At the r²SCAN level, GaAgCuMg3Y3 [#174] shows a bare Drude plasma energy of 3.05 eV, a lowest principal unscreened plasma frequency of 2.62 eV, a lowest plasmon energy ħω_pl of 12.26 eV, a quasi-static Q_LSPR (−ε_1/ε_2) at 633 nm of 0.45, a solar absorptivity of the opaque material of 36 % and a T_vis of a 10 nm film of 27 %.
According to r²SCAN, Sn2Ru2CeLa [#8] has an imaginary part of the dielectric constant due to interband transitions at 0.5 eV of 31, an imaginary part of the dielectric constant due to interband transitions at 0.75 eV of 34, an imaginary part of the dielectric constant due to interband transitions at 1 eV of 30, an imaginary part of the dielectric constant due to interband transitions at 1.25 eV of 26, an imaginary part of the dielectric constant due to interband transitions at 1.5 eV of 23 and an imaginary part of the dielectric constant due to interband transitions at 2 eV of 20.